the product complex of the gas-phase reaction MoOF4 + SiH(NH2)3 → MoH(O)F3 + SiF(NH2)3 (singlet; second reactant: a molecular model of a hydride on nitride; surface modeled: silicon nitride) was studied in ωB97X-D3(BJ), where its scissile Mo–F bond distance equals 3.86 Å, its Mayer bond order for the molybdenum–fluorine bond that undergoes cleavage in the reaction equals 0.00, its scissile Si–H bond distance equals 2.85 Å, its Mayer bond order for the silicon–hydrogen bond that undergoes cleavage in the reaction equals 0.00, its distance between the Mo and H atoms that become bonded in the reaction equals 1.69 Å and its Mayer bond order (MBO) of the Mo–H bond created during the reaction equals 0.92.

oxygen vacancy in amorphous Ga–Zn–O (Ga:Zn = 1:5) (S2 (150-atom structural model)) was studied in DD-PBE0 + transition-state theory with r2SCAN prefactors (remark: a learned potential made the glass; not checked against measurements), where its log D (base 10, D in cm²/s) for the +2 charge state at 100 °C equals -25.0, its log D (base 10, D in cm²/s) for the +2 charge state at 200 °C equals -19.9, its log D (base 10, D in cm²/s) for the +2 charge state at 300 °C equals -16.6 and its log D (base 10, D in cm²/s) for the +2 charge state at 400 °C equals -14.3.

Within B2GP-PLYP-D3(BJ)//ωB97X-D3(BJ), the gas-phase DEA channel Sb(OH)3 + e⁻ → Sb(OH)2⁻ + OH (remark: not checked against measurements) is found to have a thermochemical onset at 0 K of 2.82 eV.

rock-salt AlN co-doped with 12.5 at.% Ca and 12.5 at.% Ge (cation basis) (0 GPa, Al36Ca6Ge6N48 quasirandom supercell, single configuration) was studied in r2SCAN+rVV10 (remark: not checked against measurements), where its a-axis lattice parameter equals 4.170 Å.

Within r2SCAN-D4//ωB97X-D3(BJ), the precursor complex in the gas-phase ligand metathesis of TiF4 with Al(C2H5)3 giving Ti(C2H5)F3 and Al(C2H5)2F (multiplicity: singlet) (remark: not checked against measurements) is found to have an enthalpy relative to the separated reactants at 298 K of -27.6 kJ/mol.

Pb_In in InP (defect charge +1, concentration 1e20 cm⁻³, carrier-phonon scattering not included) was studied in PBEsol (partly with r2SCAN force constants) + T-matrix and Boltzmann transport (remark: the same calculation in r2SCAN missed its lab check on dopants that give free carriers; the defect's scattering is probably a little low), where its mean phonon-defect scattering rate τ⁻¹ at a frequency of 0.5 THz equals 0.044 ns⁻¹, its mean phonon-defect scattering rate τ⁻¹ at a frequency of 1 THz equals 1.4 ns⁻¹, its mean phonon-defect scattering rate τ⁻¹ at a frequency of 1.5 THz equals 33 ns⁻¹, its mean phonon-defect scattering rate τ⁻¹ at a frequency of 2 THz equals 27 ns⁻¹ and its mean phonon-defect scattering rate τ⁻¹ at a frequency of 3 THz equals 4.8 ns⁻¹.

Li on Zn's site next to Si on Ga's site in InGaZnO4 [P2/m] (Ga and Zn ordered in rows, charge 0) was studied in r2SCAN (remark: such values missed their lab check), where its ΔEB(O 1s) w.r.t. perfect bulk (initial-state approx., 1 atom, 3.1 Å from defect center) equals -0.45 eV, its ΔEB(O 1s) w.r.t. perfect bulk (initial-state approx., 1 atom, 3.2 Å from defect center) equals 0.17 eV and its ΔEB(O 1s) w.r.t. perfect bulk (initial-state approx., 1 atom, 3.5 Å from defect center) equals -0.60 eV.

F on O's site in amorphous In-Ga-Zn oxide (In:Ga:Zn = 3:1:1) (at an O site originally bonded to Ga at 1.83 Å, In at 2.07 Å, In at 2.20 Å, Fermi level at the conduction band minimum, against ½F2 and ½O2) was studied in DD-PBE0 (remark: a learned potential made the glass; not checked against measurements; one site in one model; includes a lasting rearrangement of the glass), where its E_f (q = -1) equals 1.08 eV.

Within LDA, wurtzite Al0.75Sc0.25N with Mg on 6.25% of the cation sites and compensating vacancies on 2.08% of the N sites (unstressed single-domain crystal, disorder represented by a single Al33Sc12Mg3N47 quasirandom cell) (remark: not checked against measurements) is found to have an e33 of 2.69 C/m2, an e31 of -0.75 C/m2, an e15 of -0.28 C/m2 and an effective piezoelectric stress coefficient e31,f of a clamped film of -2.46 C/m2.

Pd3Ga7 [Im-3m] (after r2SCAN structural relaxation) was studied in LAK + Boltzmann transport with a constant relaxation time (remark: the same calculation in r2SCAN missed its lab check on Hall coefficients for a constant mean free path; the mean Hall coefficient's sign depends on the scattering that is assumed), where its normal Hall coefficient at 295 K (low field, negative for n-type conduction) equals -0.938 ×10⁻¹⁰ m³/C.

Within r2SCAN, a Ga atom (bonded to 4 O; 3.64 Å from the defect) at an O vacancy (charge +2; the missing O was bonded to 2 In and 1 Zn; nearest metals Zn at 2.0 Å, In at 2.3 Å, In at 2.6 Å, Ga at 3.2 Å and Zn at 3.3 Å) in non-crystalline In–Ga–Zn oxide with [In]:[Ga]:[Zn] = 3:1:2 (remark: not checked against measurements; a learned potential made the glass; without the cell's charged background, about 0.2 eV higher per unit of positive charge; with the core hole its sign may differ) is found to have a Ga 1s binding energy shift in the initial-state approximation, relative to the Ga mean in the pristine film of 0.26 eV and a Ga 1s binding energy shift in the initial-state approximation, relative to the same atom without the defect of 0.23 eV.

Within r2SCAN-D4/SMD//B3LYP-D4, H3O⁺-mediated Si–O bond hydrolysis in Si(OH)2F–OSi(OH)3 (SiO2 cluster model) in aqueous solution (3 additional explicit water molecules, 1 M etchant, associative mechanism) (remark: this method missed its lab check; probably too high, as the hydronium must stay beside the bond) is found to have a reactant-complex free energy at 25 °C, referenced to the free reactants of 16.6 kJ/mol, a Gibbs free energy change at 25 °C from the separated reactants to transition state 1 (Si-O bond-forming step) of 61.0 kJ/mol, a ΔG(INT1, adduct) at 25 °C relative to separated reactants of 52.1 kJ/mol, a ΔG(IM2) relative to isolated reactants (adduct, T = 25 °C) of 68.7 kJ/mol, a Gibbs free energy of the third intermediate (adduct) relative to the separated reactants at 25 °C of 70.3 kJ/mol and a free energy of the product complex with respect to the isolated reactants at 25 °C of 43.1 kJ/mol.

O_C in 4H-SiC [P6_3mc] (hexagonal C site, spin moment 0 μB in charge state +2 and 1 μB in charge state +1) was studied in HSE06, where its total mass-weighted distortion ΔQ (+2/+1) equals 2.27 amu^½ Å and its largest single-atom relaxation between charge states +2 and +1 equals 0.44 Å.

Mo_Ge in Ge (neutral charge state, spin moment 2 μB, defect density 1×10²⁰ cm⁻³) was studied in PBEsol (partly with r2SCAN force constants) + T-matrix and Boltzmann transport (remark: the same calculation in r2SCAN missed its lab check; leaves out scattering by the defect's spin or reorientation; from a small supercell, whose images affect the defect strongly; the host's gap nearly or wholly closes in this functional), where its average inverse relaxation time for phonon-defect scattering at 0.5 THz (force-constant change ΔK only) equals 0.094 ns⁻¹, its average inverse relaxation time for phonon-defect scattering at 1 THz (force-constant change ΔK only) equals 2.0 ns⁻¹, its average inverse relaxation time for phonon-defect scattering at 1.5 THz (force-constant change ΔK only) equals 31 ns⁻¹, its average inverse relaxation time for phonon-defect scattering at 2 THz (force-constant change ΔK only) equals 110 ns⁻¹, its average inverse relaxation time for phonon-defect scattering at 3 THz (force-constant change ΔK only) equals 66 ns⁻¹ and its average inverse relaxation time for phonon-defect scattering at 4 THz (force-constant change ΔK only) equals 4.9 ns⁻¹.

gaseous AsH2(SiMe3) (name: (trimethylsilyl)arsine) was studied in binary-encounter-Bethe (BEB) theory on Hartree-Fock orbitals with an ωB97M-V threshold (remark: not checked against measurements), where its total electron-impact ionization cross section at 70 eV equals 16.7 Å², its total electron-impact ionization cross section at 100 eV equals 15.8 Å², its total electron-impact ionization cross section at 200 eV equals 12.0 Å², its total electron-impact ionization cross section at 500 eV equals 6.83 Å² and its total electron-impact ionization cross section at 1000 eV equals 4.08 Å².

Within ωB97X-D3(BJ), gaseous SiFBrI⁻ (singlet, anion of: bromofluoroiodosilyl radical) is found to have a distance between Si and F of 1.649 Å, a distance between Si and Br of 2.381 Å, a distance between Si and I of 2.625 Å, an angle subtended at Si by Br and F of 97 deg, an angle subtended at Si by Br and I of 97 deg and an angle subtended at Si by F and I of 97 deg.

Within TASK on r2SCAN geometries, SnO2:W (P42/mnm, 6.25% of the Sn sublattice, [W] = 1.7×10²¹ cm⁻³) (periodic dopants in the neutral charge state, lattice vectors of the r2SCAN-relaxed undoped host, spin-orbit effects omitted) (remark: not checked against measurements; dopant states pin the Fermi level, so the carrier count is an estimate) is found to have a Fermi energy measured from the bottom of the conduction band of 0.633 eV.

gaseous NbO2Cl (name: chlorodioxoniobium) was studied in ωB97M-V without VV10//ωB97X-D3(BJ), where its μ_tot equals 4.14 D.

Within HSE06 on r2SCAN geometries, an H atom (neighbours Ga at 1.70 Å (which has 4 O), Zn at 1.85 Å (4 O); nearest O at 2.45 and 2.52 Å) at an O vacancy holding one H (charge -1; as H on metal; the missing O was bonded to 3 Ga and 1 Zn; nearest metals Ga at 2.0 Å, Ga at 2.2 Å, Ga at 2.4 Å, Zn at 2.4 Å and Ga at 3.0 Å) in non-crystalline In–Ga–Zn oxide with [In]:[Ga]:[Zn] = 1:3:2 (remark: such values missed their lab check, which had only other elements; a learned potential made the glass; it may ionize in a larger cell; metals trap two of the electrons, and in HSE06 such forms are almost never as stable as charge +1; includes a lasting rearrangement of the glass) is found to have a ²H quadrupole coupling C_Q (eQV_zz/h) of 0.041 MHz and an electric field gradient asymmetry parameter of 0.80.

Pca2₁ HfO2 with 3.12% Ca on cation sites, compensated by vacancies on 1.56% of O sites (biaxially strained (-2%) (001) film, single Hf31CaO63 SQS, coherent polarization reversal by exchange of the polar and nonpolar spacer layers) was studied in PBEsol (remark: not checked against measurements), where its ferroelectric switching barrier equals 74.9 meV per formula unit, its energy of the polarization-reversed state with respect to the starting state, for a fixed dopant arrangement equals 23.9 meV per formula unit and its spontaneous polarisation along c, taken as half the switched charge equals 55.8 μC/cm2.

Within RPBE//rev-vdW-DF2, the reaction Pt(cyclo[CH2CH2CHCHCH2CHCHCH])* → Pt* + cyclo[CH2CH2CHCHCH2CHCHCH]* on Si-terminated PtSi(011) (axes b < a < c) (remark: a much lower path may exist; no saddle, and the path may rise further) is found to have a forward barrier on the proposed reaction coordinate, measured from the adsorbed reactant of 1.11 eV.

Within HSE06, HfO2:(Gd,Nb) in the polar Pca2₁ phase, on 6.25% and 6.25% of cation sites respectively (0 GPa, Hf28Gd2Nb2O64 quasirandom supercell, single configuration) (remark: not checked against measurements) is found to have an a-axis lattice parameter of 5.260 Å, a unit-cell parameter b of 5.052 Å and a cell parameter c of 5.079 Å.

Within r2SCAN+rVV10, polar orthorhombic (Pca21) ZrO2 with Sr on 3.12% of the cation sites and compensating vacancies on 1.56% of the O sites (clamped to the polar phase's (111) plane at -2% biaxial strain, in its own lowest orientation, one quasi-random Zr31SrO63 cell) is found to have a cell volume per cation of 33.37 Å3 and an in-plane film stress, averaged over the two in-plane directions (tensile > 0) of -7.8 GPa.

Within HSE06 on r2SCAN+rVV10 geometries, wurtzite GaN, 180° domain wall, (31-40) wall plane (IDB* with kinks 3.5 u.c. apart, migration step = shift of the existing kinks, +5% biaxial strain ⊥ c) (remark: not checked against measurements; small changes of the gap are unreliable) is found to have a calculated electronic band gap (of a single domain, on the supercell's k-mesh) of 2.51 eV, a calculated electronic band gap (with the walls, on the supercell's k-mesh) of 2.48 eV, a VBM position relative to the single-domain VBM of 0.02 eV and a ΔE_CBM (vs. single domain) of 0.00 eV.